Computed values

Q: What does HSE03 give for ordered CdSe0.5Te0.5 (R3m)?
A: The calculated minimum direct band gap is 0.914 eV.

Q: What does DFT (r2SCAN) give for Tl3SbS3 (R3m) (+1.5% uniaxial strain along [11-20])?
A: The calculated minimum direct band gap is 1.787 eV.

Task: estimate the BLYP+D3(BJ) result for NaNO2 (Imm2) (-0.8% uniaxial strain along [001]).
Answer: calculated minimum direct band gap 2.505 eV
Experimentally, unstrained NaNO2 (Imm2) has an optical gap of 3.14 eV (293 K).

Task: estimate the DFT (LDA) result for ScGe2SbSe5 (P3m1).
Answer: calculated minimum direct band gap 0.625 eV